Compound & Case & Theory & Remark & Result \\
\hline
polar orthorhombic (Pca21) ZrO2 with Y on 6.25% of the cation sites and Cl on 3.12% of the anion sites & stress-free, one quasi-random Zr30Y2O62Cl2 cell, single domain, axis 1 the long one and 3 along the polarization as counted from fluorite & HSE06 & not checked against measurements & 33 component of the piezoelectric strain tensor d -3.1 pm/V; 31 component of the piezoelectric strain tensor d -5.3 pm/V; 32 component of the piezoelectric strain tensor d -3.2 pm/V; 15 component of the piezoelectric strain tensor d -5.0 pm/V; 24 component of the piezoelectric strain tensor d 6.9 pm/V; d$_{33}$,f of a substrate-clamped film along the c axis -5.29 pm/V \\
amorphous In-Ga-Zn oxide (In:Ga:Zn = 2:3:1) & O atom (neighbours Ga at 1.80 Å (which has 4 O), Ga at 1.86 Å (5 O)), defect-free, quenched sample 4, 1 eV broadening, energy scale calibrated to ZnO's measured peak & LAK with a full core hole on r2SCAN geometries & such values missed their lab check; a learned potential made the glass & X-ray absorption onset E$_{onset}$ at the O K edge (0.25 Mb criterion) 531.77 eV; normalized first moment of the O K-edge XAS spectrum over 528–548 eV 538.55 eV; energy of the 1st of 4 peaks in the oxygen K-edge X-ray absorption spectrum 533.3 eV; O K-edge NEXAFS peak energy (2nd peak out of 4) 536.4 eV; energy of the 3rd of 4 peaks in the O K-edge XAS spectrum 541.0 eV; energy of the 4th of 4 peaks in the oxygen K-edge X-ray absorption spectrum 545.7 eV \\